Computed values

Compound, Symmetry, System, Method, Result
V₃C, #59, -, PET-OMat-S (machine-learned potential), lowest optical phonon at the zone centre (negative if imaginary) 109.4 cm⁻¹
In₄GaAs₃Sb₂, #8, "neutral As vacancy (site 3 of 3), cell size N_atoms = 30", PBEsol, calculated gap between filled and empty levels 0.000 eV
RuPtNi3Al5, P4mm, -, PBEsol, volume 12.6 Å³/atom
HfAsP, P4/nmm, "Zr substituting for Hf, 1 in 8", r2SCAN+SOC, density of states within about 0.4 eV of the Fermi level 0.299 states/eV per atom